Calculated properties

| Formula | Case | Theory | Remark | Initial-state O 1s binding-energy shift (relative to its element's mean in the defect-free film) [eV] | Initial-state O 1s binding-energy shift (relative to the same atom without the defect) [eV] |
|---|---|---|---|---|---|
| amorphous In-Ga-O with In:Ga = 3:1 | O atom (bonded to 4 In; 3.64 Å from the defect) at an O vacancy holding one H (charge -1; as H on metal; the missing O was bonded to 3 In and 1 Ga; nearest metals In at 1.9 Å, In at 2.0 Å, Ga at 2.1 Å, In at 2.7 Å and Ga at 3.7 Å) | r²SCAN | not checked against measurements; a learned potential made the glass; it may ionize in a larger cell; metals trap two of the electrons, and in HSE06 such forms are almost never as stable as charge +1; without the cell's charged background, about 0.2 eV higher per unit of positive charge; with the core hole its sign may differ | -0.05 | -0.18 |